compound  symmetry  case  method  remark  result  measured
InGaV2O6  Pna21  -  r2SCAN+U  -  computed minimum direct energy gap 1.33 eV  -
Be8SiC5  I-4m2  -  HSE06  -  computed minimum direct energy gap 2.06 eV  -
AcSbS3  P21/c  -  r2SCAN+rVV10  -  computed minimum direct energy gap 1.70 eV  -
LiSr2IO6  I4/m  -  r²SCAN  -  computed minimum direct energy gap 3.44 eV  -
cobalt trifluoride (CoF3)  C2/c  -  r2SCAN+U  -  computed minimum direct energy gap 2.51 eV  -
BaMg4O5  I-4  -  r²SCAN  -  computed minimum direct energy gap 3.85 eV  -
Rb2MgHfO4  Pnnm  -  HSE06  -  computed minimum direct energy gap 5.06 eV; computed band gap with SOC 5.04 eV  -
magnesium tetraboride (MgB4)  Pnma  -  SCAN  -  computed minimum direct energy gap 0.85 eV  -
Ti3V10O16  Pm-3n  -  r2SCAN+U  -  computed minimum direct energy gap 0.91 eV  -
Ca3NbO5  P21/c  spin-unpolarized  r²SCAN  -  computed minimum direct energy gap 1.25 eV  -
sphalerite-type cadmium telluride  -  -  HSE06  -  computed minimum direct energy gap 1.57 eV; computed band gap with SOC 1.27 eV  band gap 1.5 eV (zinc blende), band gap 1.56 eV (bulk)
K2LiCrH6  P-3m1  -  HSE06  -  computed minimum direct energy gap 4.76 eV  -
orthorhombic thulium orthoferrite  -  -  r2SCAN+U  4f levels left out  computed minimum direct energy gap 2.71 eV  -
CuZnSiPSe2  I-42d  -  HSE06  -  computed minimum direct energy gap 1.92 eV  -
Ag26W7O34  C2  -  HSE06  -  computed minimum direct energy gap 2.61 eV; computed band gap with SOC 2.58 eV; ρ 7.03 g/cm3; E_compound − E_competing phases 21 meV per atom  -
CsZn4Fe5S12  P1  -  HSE06  -  computed minimum direct energy gap 2.27 eV  -
Zn3MoO6  Pnma  -  r²SCAN  -  computed minimum direct energy gap 2.33 eV  -
silicon nitride (Si3N4)  Pmn21  -  HSE06  -  computed minimum direct energy gap 5.77 eV  Si3N4 (γ, spinel, Fd-3m): band gap 5.05 eV
ordered Hg0.4Zn0.6O  Pc  -  r2SCAN+rVV10  -  computed minimum direct energy gap 1.14 eV  -
RbRuO2  Cmcm  -  HSE06  -  computed minimum direct energy gap 3.08 eV  -
YCu2O4  C2/c  -  HSE06  -  computed minimum direct energy gap 2.16 eV; ρ 6.13 g/cm3; E_compound − E_competing phases 6 meV per atom  -
Mg2FeScMo2O8  Pmma  -  HSE06  -  computed minimum direct energy gap 1.70 eV; ρ 4.95 g/cm3  -
Mg3IrO6  P-31c  -  HSE06  -  computed minimum direct energy gap 1.63 eV  -
HgWI6  P-1  -  r2SCAN+rVV10  -  computed minimum direct energy gap 1.24 eV  -
Mg2Fe2Tc2O9  P-3c1  -  HSE06  -  computed minimum direct energy gap 2.74 eV; ρ 5.35 g/cm3; E_compound − E_competing phases 22 meV per atom  -
Sr2RhSe3F  Pc  -  r²SCAN  -  computed minimum direct energy gap 0.11 eV  -
RuNb3O10  I4/mmm  -  HSE06  -  computed minimum direct energy gap 1.24 eV  -
Be4NiO5  Pmn21  -  r2SCAN+U  -  computed minimum direct energy gap 2.61 eV  -
ZnAl2B2ON4  P21  -  r²SCAN  -  computed minimum direct energy gap 1.19 eV  -
CuF2  P4122  -  r2SCAN+rVV10  -  computed minimum direct energy gap 2.04 eV  -
ordered Sc0.2Ga0.8N  Pmn21  -  r²SCAN  -  computed minimum direct energy gap 2.35 eV  -
CuIn2GaO5  C2/m  -  r²SCAN  -  computed minimum direct energy gap 0.58 eV  -